First-principles data

Calculations on the band of the N-H stretch of hydrogen-bonded NH2 bonded to Hf and Si (one mode per cell) at the reacting site after the step N-H* + HfBr4 → N-HfBr3* + HBr on β-Si₃N₄(0001) surface terminated with 6.0 NH₂ and 6.0 NH per nm² (A_cell = 1.5 nm²) with PBEsol (remark: the product may have lower forms) yield an average length of the stretching bonds of 1.051 angstrom.
Calculations on the etch step (*O)3Si(NH2) + HCl(g) → (*O)2SiCl(NH2) + *OH (HCl breaking the Si-O back bond) on α-cristobalite SiO₂(101) surface with 4.9 single silanols/nm² (1.63 nm² slab model) with r2SCAN+rVV10 (remark: a proton is already shared or passed in the adsorbed state) yield a vibrational zero-point correction to ΔE‡ with respect to the pre-reaction adsorption complex of -0.02 eV and a vibrational zero-point correction to ΔE_ads of the unreacted molecule of 0.16 eV.
With r2SCAN, we obtain for gallium replacing silicon in moly disilicide in I4/mmm, No. 139 (remark: not checked against measurements; may not be converged with the cell's size) a solution energy of Ga relative to bulk Ga and bulk Si of 0.46 eV.
Calculations on sulfur at a substitutional site paired with antimony at a substitutional site in elemental silicon (most stable geometry for each charge state) with r2SCAN yield a P_min (q = 0), lowest principal value of the elastic dipole tensor Pij (P > 0 for expansion) of 2.8 eV, an intermediate eigenvalue of the elastic dipole tensor in charge state 0 (positive for lattice expansion) of 2.8 eV and a largest eigenvalue of the defect force-dipole tensor at charge 0 (positive when the defect expands the lattice) of 12.4 eV.
Calculations on antipolar orthorhombic Pbca HfO₂ with a gadolinium cation fraction of 12.5% and a compensating oxygen-vacancy concentration of 3.12% of O sites (coherent with the (111) plane of the polar phase at +2% biaxial strain, in its own most stable orientation, one SQS supercell (Hf₂₈Gd₄O₆₂)) with PBEsol (remark: not checked against measurements) yield a smallest pseudocubic lattice constant of 5.098 angstrom, a bpc (apc ≤ bpc ≤ cpc) of 5.154 angstrom and a longest pseudocubic lattice constant of 5.263 angstrom.
With r2SCAN, we obtain for gallium diffusion via vacancies in rhenium in P6₃/mmc, No. 194 (substitutional on the Re site, paired with V_Re) a Bader charge on Ga at the saddle point of 0.14 e, a transition-state gallium magnetic moment of 0 μ_B, a V_rel (saddle point) of -3.6 Å³ and a d_min(Ga-Re) at the TS of 2.59 angstrom.
With rev-vdW-DF2, we obtain for CH₂OH adsorbed on the Mo(110) surface precovered with 6.2 × 10^14 I atoms/cm² (lateral cell area: 1.12 nm²) a net Bader charge of the adsorbate of -0.46 e, a work function change upon adsorption, ΔΦ of -0.09 eV and a top harmonic vibrational frequency of the adsorbed species of 3455 cm-1.
With LAK with a full core hole on r2SCAN geometries, we obtain for an O atom (neighbours Ga at 1.82 Å (which has 5 O), Zn at 1.94 Å (4 O), In at 2.10 Å (6 O)) in amorphous In-Ga-Zn-O (In:Ga:Zn = 5:1:6) (defect-free, melt-quenched sample 6, broadened by 1 eV, energy scale aligned to the experimental peak of ZnO) (remark: not checked against measurements; a learned potential made the glass) an O K-edge σ_abs at peak 1 of 2 of 1.02 Mb and an O K-edge XAS peak cross-section (peak 2 of 2) of 0.67 Mb.
Calculations on F solute at the Σ3 (112)[11̄0] STGB in fcc Al (solute coverage of one atom per 0.78 nm²) with r2SCAN (remark: not checked against measurements) yield a free-surface segregation energy from its most stable form, off the lattice sites beside an empty Al site, in bulk Al (negative if bound) (solute left where the cleavage finds it) of -1.24 eV.
Calculations on an m-Hf₀.₅Zr₀.₅O₂ (110) slab in vacuum (P21/c, 8 cation layers) (plane-by-plane Hf/Zr alternation, 1 × (3 O exchanged for 2 N) per surface, cell area 38 Å²) with r2SCAN+rVV10 (remark: not checked against measurements) yield a mean cation–O bond length for 2-coordinate O on the lower-vacuum-level side of 2.07 angstrom, an average Bader charge of O bonded to 2 cations at the surface with the lower vacuum level of -1.38 e, a mean cation–O bond length for 3-coordinate O on the lower-vacuum-level side of 2.12 angstrom and an average Bader charge of O bonded to 3 cations at the surface with the lower vacuum level of -1.32 e.
With HSE06, we obtain for interstitial W in zinc-blende GaAs in F-43m (charge +2, spin 1, about C3v symmetry, nucleus: As with 4 Ga at 2.46 to 2.55 Å and 1 W at 2.85 Å, 2.85 Å from the atom with the most spin, mean of 3 alike) (remark: the isotropic part lacks core polarization; in a test radical the isotropic part was over 25% off the all-electron value) a principal HFCC A(⁷⁵As), smallest in magnitude of -4.72 MHz, a ⁷⁵As principal hyperfine coupling constant of intermediate magnitude of 9.00 MHz and a largest-magnitude principal value of the ⁷⁵As hyperfine tensor of -16.8 MHz.
Calculations on the aqueous oxidation of the Si-Si bond of Si(OH)F-Si on an edge of a ten-atom cage cut from silicon and capped with H, as on a (100) face (a cluster model of silicon) by H2O2 with F⁻ (3 further explicit waters, etchant at 1 mol/L, its parts already together, multistep oxidation) with ωB97M-V/C-PCM//B3LYP-D4 (remark: this method missed its lab check; the change with temperature is unreliable) yield a log10 of the Eyring rate constant per bond (s⁻¹) at 80 °C and 1 M preassociated etchant of 6.1.
Calculations on beryllium replacing gallium paired with carbon replacing oxygen in β-gallia in C2/m, No. 12 (most stable geometry for each charge state) with HSE06 (remark: its two charges lie on unlike sites or axes; not checked against measurements) yield a (3+/+) charge transition level above the VBM of 2.95 eV, a pressure coefficient of the (+3/+1) charge transition level with respect to the valence band edge of -6 meV/GPa and a ∂(E_CBM − ε(+3/+1))/∂P of 52 meV/GPa.
With RPBE//rev-vdW-DF2, we obtain for the reaction ZrCpCl3* + Si* → ZrCpCl2* + SiCl* on Si-terminated ZrSi2(021) (axes c < a < b) (remark: this method puts whole depositions too far uphill) a reaction energy at infinite separation of the adsorbed species of -0.66 eV.
Calculations on in-plane migration of the substitutional In plus Ni-site vacancy pair along the Σ3 (111)[11̄0] symmetric tilt boundary of NiAl with the CsCl structure with PBEsol (remark: not checked against measurements) yield a segregation energy referenced to the identical defect in bulk NiAl (negative values favor segregation) of -1.71 eV.
With HSE06 ΔSCF on r2SCAN+rVV10 geometries, we obtain for a surface O atom (bonded to 2 Hf; 3.5 Å below the adsorbate-free surface's top heavy atom) beside intact adsorbed Si(OEt)4 on F-terminated m-HfO₂(1̄11) (18.3 F nm⁻²) (adsorbed at an areal density of 0.76/nm²) (remark: its lab check passed, but had no case like this; the surface is metastable, as it has a lower form; a bond of the surface opens) a BE(O 1s) relative to E_vac of the surface prior to adsorption (single-line experimental calibration) of 536.94 eV and an O 1s relative binding energy (substrate line set to zero) of -1.01 eV.